Computed values

[transition-state theory on r²SCAN+rVV10] OH-functionalized amorphous HfO2 (6.7 groups/nm²), reaction O-AlCl2* + H2O → O-AlCl(OH)* + HCl (co-reactant's ligand exchange; following O-H* + AlCl3 → O-AlCl2* + HCl; the grafted Al is bonded to one O and one OH of the surface), 1.19 nm² cell (remark: this method missed its lab check on barriers; a lower path may exist; one patch of a glass that a learned potential made; the barrier may be largely the molecule's release from another site; the products lie above the transition state): log10 of the number of barrier crossings per second per free site from the gas at 1 Torr and 200 °C = -0.5, log10 of the number of barrier crossings per second per free site from the gas at 1 Torr and 300 °C = -0.1, log10 of the number of barrier crossings per second per free site from the gas at 1 Torr and 400 °C = 0.3, log10 of the first-order rate constant in s⁻¹ for barrier crossing from the adsorbed state at 100 °C = -2.5, log10 of the first-order rate constant in s⁻¹ for barrier crossing from the adsorbed state at 200 °C = 0.9, log10 of the first-order rate constant in s⁻¹ for barrier crossing from the adsorbed state at 300 °C = 3.1
[transition-state theory on r²SCAN+rVV10] clean Ge(111)-(2×2) with adatoms, reaction SiH2I2(g) → SiH2I* + I* (dissociative adsorption; SiH2I goes to the Ge rest atom and I to the Ge adatom) at an adatom and the nearest rest atom (bare Ge and bare Ge), 1.66 nm² cell (remark: this method missed its lab check on barriers): log10 of the number of barrier crossings per second per free site from the gas at 1 Torr, 300 °C = 2.7, log10 of the number of barrier crossings per second per free site from the gas at 1 Torr, 400 °C = 2.4, log10 of the number of barrier crossings per second per free site from the gas at 1 Torr, 500 °C = 2.1, log₁₀ of the first-order rate constant for reaction from the adsorbed state, in s⁻¹, at 300 °C = 10.3, log₁₀ of the first-order rate constant for reaction from the adsorbed state, in s⁻¹, at 400 °C = 10.5, log₁₀ of the first-order rate constant for reaction from the adsorbed state, in s⁻¹, at 500 °C = 10.7
[transition-state theory on rev-vdW-DF2//r²SCAN+rVV10] Ti-terminated TiN(111) slab, bare, etch step CF4(g) → CF3 (on 3 Ti) + F (on 3 Ti) (CF4 breaking its C-F bond), 0.93 nm² cell (remark: not checked against measurements; r2SCAN+rVV10's magnetism here may be an artefact): common logarithm of the reaction frequency per free site in s⁻¹ at 25 °C, gas supplied at 1 Torr = -4.0, common logarithm of the reaction frequency per free site in s⁻¹ at 250 °C, gas supplied at 1 Torr = -0.8, common logarithm of the reaction frequency per free site in s⁻¹ at 600 °C, gas supplied at 1 Torr = 1.1
[transition-state theory on HSE06-D3(BJ)//r²SCAN+rVV10] 4H-SiC(0001), with one OH on each top Si atom, reaction O-H* + AlMe3 → O-AlMe2* + CH4 (first ligand exchange), 0.98 nm² cell (remark: r2SCAN+rVV10 missed its lab check on barriers; a lower path may exist; on the hexagonally stacked one of this polytype's two terraces): log10 of the number of barrier crossings per second per free site from the gas at 1 Torr and 100 °C = 2.5, log10 of the number of barrier crossings per second per free site from the gas at 1 Torr and 200 °C = 1.7, log10 of the number of barrier crossings per second per free site from the gas at 1 Torr and 300 °C = 1.2, log10 of the number of barrier crossings per second per free site from the gas at 1 Torr and 400 °C = 0.8, log10 of the first-order rate constant in s⁻¹ for barrier crossing from the adsorbed state at 100 °C = 6.1, log10 of the first-order rate constant in s⁻¹ for barrier crossing from the adsorbed state at 200 °C = 7.4
[transition-state theory on rev-vdW-DF2//r²SCAN+rVV10] α-cristobalite SiO2(101) with a single-silanol density of 4.9 nm⁻², reaction Mg-O-H* + ZnEt2 → Mg-O-ZnEt* + C2H6 (next cycle's ligand exchange; following O-H* + MgCp2 → O-Mg(C5H5)* + CpH and then O-Mg(C5H5)* + H2O → O-Mg(OH)* + CpH; the grafted Mg is bonded to two O and one OH of the surface), 1.63 nm² cell (remark: r2SCAN+rVV10 missed its lab check on barriers; other bonds change too; the starting surface has a lower form): log10 of the number of barrier crossings per second per free site from the gas at 1 Torr and 400 °C = 4.1, log10 of the first-order rate constant in s⁻¹ for barrier crossing from the adsorbed state at 100 °C = 11.1, log10 of the first-order rate constant in s⁻¹ for barrier crossing from the adsorbed state at 200 °C = 11.4, log10 of the first-order rate constant in s⁻¹ for barrier crossing from the adsorbed state at 300 °C = 11.6, log10 of the first-order rate constant in s⁻¹ for barrier crossing from the adsorbed state at 400 °C = 11.8
[transition-state theory on HSE06-D3(BJ)//r²SCAN+rVV10 with a CCSD(T) cluster correction] β-Si3N4(0001) with 6.0 × 10¹⁴ F/cm² and 6.0 × 10¹⁴ NH/cm², etch step (*N)2SiF2 + H2O(g) → (*N)SiF2(OH) + *NH (H2O breaking the Si-N back bond; once the site has reacted with 1 HF; the site also has a dative bond to *NH2), 1.50 nm² cell (remark: r2SCAN+rVV10 missed its lab check on barriers; a higher saddle may lie on the way; a lower path may exist): decadic logarithm of the barrier-crossing frequency per vacant site in s⁻¹ from the gas at 1 Torr and 25 °C = -14.1, decadic logarithm of the barrier-crossing frequency per vacant site in s⁻¹ from the gas at 1 Torr and 250 °C = -7.5, decadic logarithm of the barrier-crossing frequency per vacant site in s⁻¹ from the gas at 1 Torr and 600 °C = -4.0, base-10 logarithm of the first-order rate constant in s⁻¹ for reaction of the adsorbed reactant at 25 °C = -9.8, base-10 logarithm of the first-order rate constant in s⁻¹ for reaction of the adsorbed reactant at 250 °C = -1.1, base-10 logarithm of the first-order rate constant in s⁻¹ for reaction of the adsorbed reactant at 600 °C = 3.5
[transition-state theory on HSE06-D3(BJ)//r²SCAN+rVV10 with a ωB97M-V cluster correction] (OH + H)/Si(100)-(2×1) at one pair per dimer with all OH along the same edge of the row, reaction O-H* + Si2Cl6 → O-Si(SiCl3)Cl2* + HCl (first ligand exchange; SiCl3 = trichlorosilyl), 1.18 nm² cell (remark: r2SCAN+rVV10 missed its lab check on barriers; a higher saddle may lie on the way; a lower path may exist): log10 of the number of barrier crossings per second per free site from the gas at 1 Torr and 100 °C = 1.6, log10 of the number of barrier crossings per second per free site from the gas at 1 Torr and 200 °C = 1.0, log10 of the number of barrier crossings per second per free site from the gas at 1 Torr and 300 °C = 0.7, log10 of the number of barrier crossings per second per free site from the gas at 1 Torr and 400 °C = 0.5, log10 of the first-order rate constant in s⁻¹ for barrier crossing from the adsorbed state at 100 °C = 5.1, log10 of the first-order rate constant in s⁻¹ for barrier crossing from the adsorbed state at 200 °C = 6.6
[transition-state theory on RPBE//r²SCAN+rVV10] otherwise clean GaP(110) surface, reaction PH3(g) + Cl* → PH2* + HCl(g) (exchange with a surface group; the molecule's H atom bonds to the surface group's Cl atom, and the rest of the molecule stays on the surface) at a surface Ga atom, a neighbouring P bears H, 1.25 nm² cell (remark: not checked against measurements; the barrier may be largely the molecule's release from another site; the saddle may be that of another motion): log10 of the number of barrier crossings per second per free site from the gas at 1 Torr and 400 °C = -5.4, log10 of the number of barrier crossings per second per free site from the gas at 1 Torr and 550 °C = -3.9, log10 of the number of barrier crossings per second per free site from the gas at 1 Torr and 700 °C = -2.8, log10 of the first-order rate constant in s⁻¹ for barrier crossing from the adsorbed state at 400 °C = 2.7, log10 of the first-order rate constant in s⁻¹ for barrier crossing from the adsorbed state at 550 °C = 4.6, log10 of the first-order rate constant in s⁻¹ for barrier crossing from the adsorbed state at 700 °C = 6.0
[transition-state theory on rev-vdW-DF2//r²SCAN+rVV10] clean cation-polar (A) InP(111)-2×2 surface, reaction Zn(CH3)2(g) → ZnCH3* + CH3* (dissociative adsorption; ZnCH3 goes to the P atom and CH3 to the In atom) at two bonded surface atoms (bare In and bare P), 1.80 nm² cell (remark: r2SCAN+rVV10 missed its lab check on barriers): log10 of the number of barrier crossings per second per free site from the gas at 1 Torr, 400 °C = 2.4, log10 of the number of barrier crossings per second per free site from the gas at 1 Torr, 550 °C = 2.3, log10 of the number of barrier crossings per second per free site from the gas at 1 Torr, 700 °C = 2.2, log₁₀ of the first-order rate constant for reaction from the adsorbed state, in s⁻¹, at 400 °C = 10.7, log₁₀ of the first-order rate constant for reaction from the adsorbed state, in s⁻¹, at 550 °C = 11.0, log₁₀ of the first-order rate constant for reaction from the adsorbed state, in s⁻¹, at 700 °C = 11.1
[transition-state theory on ωB97M-V//r²SCAN+rVV10] bare ZnS(110) (zinc-blende phase), etch step CH3Cl(g) → CH3 (on 1 S) + Cl (on 1 Zn) (CH3Cl breaking its C-Cl bond), 1.22 nm² cell (remark: not checked against measurements): common logarithm of the reaction frequency per free site in s⁻¹ at 25 °C, gas supplied at 1 Torr = -10.0, common logarithm of the reaction frequency per free site in s⁻¹ at 250 °C, gas supplied at 1 Torr = -4.9, common logarithm of the reaction frequency per free site in s⁻¹ at 600 °C, gas supplied at 1 Torr = -2.0, log10 of the first-order rate constant in s⁻¹ for reaction of the adsorbed reactant at 25 °C = -8.7, log10 of the first-order rate constant in s⁻¹ for reaction of the adsorbed reactant at 250 °C = 0.2, log10 of the first-order rate constant in s⁻¹ for reaction of the adsorbed reactant at 600 °C = 4.9
[transition-state theory on HSE06-D3(BJ)//r²SCAN+rVV10] Si0.5Ge0.5(100)-2×1 capped with one Cl per dimer atom, etch step Cl2(g) → Cl (held as an anion, near the surface but with no covalent bond to it) + Cl (on the site's own Ge and its neighbour Si), with the surface's Ge-Si (the named bond) parted (the first reaction of Cl2 near the Ge-Si dimer bond of (*Si)2(*SiCl)GeCl), near the site: one Si atom starts bonded to Cl at 2.04, Ge at 2.38, Ge at 2.39, Ge at 2.46 Å, 1.22 nm² cell (remark: r2SCAN+rVV10 missed its lab check on barriers; another bond may react more easily; one random arrangement of the alloy): common logarithm of the reaction frequency per free site in s⁻¹ at 25 °C, gas supplied at 1 Torr = -6.3, common logarithm of the reaction frequency per free site in s⁻¹ at 250 °C, gas supplied at 1 Torr = -2.6, common logarithm of the reaction frequency per free site in s⁻¹ at 600 °C, gas supplied at 1 Torr = -0.4, log10 of the first-order rate constant in s⁻¹ for reaction of the adsorbed reactant at 25 °C = 0.3, log10 of the first-order rate constant in s⁻¹ for reaction of the adsorbed reactant at 250 °C = 5.2
[transition-state theory on r²SCAN+rVV10] otherwise clean InSb(110) surface, reaction AsH3(g) + Cl* → AsH2* + HCl(g) (exchange with a surface group; the molecule's H atom bonds to the surface group's Cl atom, and the rest of the molecule stays on the surface) at a surface In atom, a neighbouring Sb bears H, 1.80 nm² cell (remark: not checked against measurements; a higher saddle may lie on the way; the barrier may be largely the molecule's release from another site): log10 of the number of barrier crossings per second per free site from the gas at 1 Torr, 300 °C = -7.8, log10 of the number of barrier crossings per second per free site from the gas at 1 Torr, 400 °C = -6.2, log10 of the number of barrier crossings per second per free site from the gas at 1 Torr, 500 °C = -5.0, log₁₀ of the first-order rate constant for reaction from the adsorbed state, in s⁻¹, at 300 °C = -3.1, log₁₀ of the first-order rate constant for reaction from the adsorbed state, in s⁻¹, at 400 °C = -0.7, log₁₀ of the first-order rate constant for reaction from the adsorbed state, in s⁻¹, at 500 °C = 1.1
[transition-state theory on HSE06-D3(BJ)//r²SCAN+rVV10] otherwise H-covered diamond(110), reaction C2H4(g) → C2H4* (addition to dangling bonds; one C atom bonds to the bare site) at a bare C atom, a neighbouring C bears H, 1.07 nm² cell (remark: r2SCAN+rVV10 missed its lab check on barriers): log10 of the number of barrier crossings per second per free site from the gas at 1 Torr, 700 °C = -0.4, log10 of the number of barrier crossings per second per free site from the gas at 1 Torr, 900 °C = 0.1, log10 of the number of barrier crossings per second per free site from the gas at 1 Torr, 1100 °C = 0.5
[transition-state theory on RPBE//r²SCAN+rVV10] AlN(10-10) (clean surface), reaction N2H4(g) → NH2* + NH2* (dissociative adsorption; NH2 goes to the Al atom and NH2 to the N atom) at two top atoms that face each other across a trough (bare Al and bare N), 1.23 nm² cell (remark: r2SCAN+rVV10 missed its lab check on barriers): log10 of the number of barrier crossings per second per free site from the gas at 1 Torr and 1100 °C = 1.1, log10 of the number of barrier crossings per second per free site from the gas at 1 Torr and 1350 °C = 1.4, log10 of the number of barrier crossings per second per free site from the gas at 1 Torr and 1600 °C = 1.8, log10 of the first-order rate constant in s⁻¹ for barrier crossing from the adsorbed state at 1100 °C = 7.0, log10 of the first-order rate constant in s⁻¹ for barrier crossing from the adsorbed state at 1350 °C = 8.3, log10 of the first-order rate constant in s⁻¹ for barrier crossing from the adsorbed state at 1600 °C = 9.2
[transition-state theory on r²SCAN+rVV10] clean (10-10) face of InN, reaction N2H4(g) → NH2* + NH2* (dissociative adsorption; NH2 goes to the N atom and NH2 to the In atom) at two top atoms that face each other across a trough (bare In and bare N), 1.61 nm² cell (remark: this method missed its lab check on barriers; a barrierless path may exist): log10 of the number of barrier crossings per second per free site from the gas at 1 Torr, 550 °C = 1.7, log10 of the number of barrier crossings per second per free site from the gas at 1 Torr, 700 °C = 1.9, log₁₀ of the first-order rate constant for reaction from the adsorbed state, in s⁻¹, at 400 °C = -0.2, log₁₀ of the first-order rate constant for reaction from the adsorbed state, in s⁻¹, at 550 °C = 2.5, log₁₀ of the first-order rate constant for reaction from the adsorbed state, in s⁻¹, at 700 °C = 4.4
[transition-state theory on HSE06-D3(BJ)//r²SCAN+rVV10] hydroxylated wz-ZnO(0001) with 5.6 bridging OH per nm², reaction O-SnI3* + H2O → O-SnI2(OH)* + HI (co-reactant's ligand exchange; following O-H* + SnI4 → O-SnI3* + HI; the grafted Sn is bonded to two O of the surface; one surface proton has also moved), 1.08 nm² cell (remark: r2SCAN+rVV10 missed its lab check on barriers; other bonds change too; the barrier may be largely the molecule's release from another site; the polar slab has an unscreened field; the saddle may be that of another motion): log10 of the number of barrier crossings per second per free site from the gas at 1 Torr, 300 °C = -12.1, log10 of the number of barrier crossings per second per free site from the gas at 1 Torr, 400 °C = -9.9, log₁₀ of the first-order rate constant for reaction from the adsorbed state, in s⁻¹, at 100 °C = -24.9, log₁₀ of the first-order rate constant for reaction from the adsorbed state, in s⁻¹, at 200 °C = -16.8, log₁₀ of the first-order rate constant for reaction from the adsorbed state, in s⁻¹, at 300 °C = -11.5, log₁₀ of the first-order rate constant for reaction from the adsorbed state, in s⁻¹, at 400 °C = -7.7
[transition-state theory on RPBE//r²SCAN+rVV10] 2×1 reconstruction of the clean Ge(001) surface, reaction SiHCl3(g) → SiCl3* + H* (dissociative adsorption; SiCl3 goes to the Sn atom and H to the Ge atom) at neighbouring atoms of two dimers in one row (bare Ge and bare Sn), 2.56 nm² cell (remark: r2SCAN+rVV10 missed its lab check on barriers): log10 of the number of barrier crossings per second per free site from the gas at 1 Torr, 300 °C = -7.8, log10 of the number of barrier crossings per second per free site from the gas at 1 Torr, 400 °C = -6.5, log10 of the number of barrier crossings per second per free site from the gas at 1 Torr, 500 °C = -5.5
[transition-state theory on r²SCAN+rVV10] amorphous Ta2O5 with an areal OH density of 4.7 groups/nm², reaction O-Ta(NMe2)4* + H2O → O-Ta(NMe2)3(OH)* + HNMe2 (co-reactant's ligand exchange; following O-H* + Ta(NMe2)5 → O-Ta(NMe2)4* + HNMe2; the grafted Ta is bonded to one O and one OH of the surface), 1.27 nm² cell (remark: this method missed its lab check on barriers; a barrierless path may exist; one patch of a glass that a learned potential made; the products lie above the transition state): log10 of the number of barrier crossings per second per free site from the gas at 1 Torr, 100 °C = 4.0, log10 of the number of barrier crossings per second per free site from the gas at 1 Torr, 200 °C = 3.5, log10 of the number of barrier crossings per second per free site from the gas at 1 Torr, 300 °C = 3.2, log10 of the number of barrier crossings per second per free site from the gas at 1 Torr, 400 °C = 2.9